Calculated properties

HSE gives Ge substituting for Sn (6-fold site) in CaSn2O4 (Imma) (1 in 8) a ΔE_sub of 0.1 eV.

r²SCAN+rVV10 predicts that Al2Nb3C (P4132, no. 213) has an atomic volume of 15 A^3/atom.

HSE predicts that a (001)-oriented surface of pyrite-type SnN2 (t_film = 5.1 Å) has a calculated energy band gap of 1.2 eV.

SG4 predicts that a (10-10)-oriented surface of AuCaSb (P63mc, no. 186) (t_film = 8.1 Å) has a calculated lowest direct band-gap energy E_dir of 0.376 eV.

HLE17 predicts that Mg6S5Te (C222, no. 21) has a m_e* of 0.33 m_e.

MS-B86bl gives Sb substituting for Sn (12-fold site) in Mn3Sn2Se2 (R-3m) (1 in 8) (remark: doubtful: it includes the strain energy of another functional's geometry) a ΔE_sub of 0.3 eV.

HSE predicts that neutral antisite Cu on the Ni sublattice (CuNi) (next to 7 Cu, 4 Ni and 1 Ta) in Cu5Ni6Ta (P2/m, no. 10) (24-atom supercell, elemental reference states) (remark: doubtful: it includes the strain energy of another functional's geometry) has a ΔE_f of 0.1 eV.

HSE gives a (0001)-oriented slab of CoRu4 (film thickness ~11 Å, {111}-oriented with respect to the parent cubic axes, Cu in place of the outermost Ru) (remark: doubtful) a magnetization M of 1.0 μ_B/atom.

HSE predicts that the (110) surface of Fr2NaFeCl6 (Fm-3m) (11.0 Å film) has an E_vac − E_CBM of 4.8 eV.

r²SCAN predicts that Mo2AsS2 (P21/m, no. 11) has a formation energy of -0.7 eV/atom.

r²SCAN gives the (100) surface of SrCeI4 (C2/c) (4.2 Å film) a surface formation energy of 0.3 J m-2.

MACE-MPA-0+D3(BJ) (machine-learned potential) gives Hg2ZnTe3 (Cmc21, no. 36) a bulk modulus B_0 of 43 GPa.

r²SCAN gives Ca6Ge2O (P21/c, no. 14) an a of 6.783 angstrom, a b lattice parameter of 6.907 angstrom and a c-axis lattice parameter of 11.77 angstrom.

HSE gives a (11-20)-oriented surface of AlRbPH (P63mc, no. 186) (t_film = 7.9 Å) a calculated energy band gap of 2.5 eV.

r²SCAN gives SnBa8Ge3P8 (P1, no. 1) an average bond length from Sn to its 3 closest atoms of 2.527 angstrom.

vdW-DF2 gives N substituting for Si (NSi) in BaSi2 (P4332, no. 212) (3.12% N doping) a calculated ε(lowest unoccupied) − ε(highest occupied) of 0.000 eV.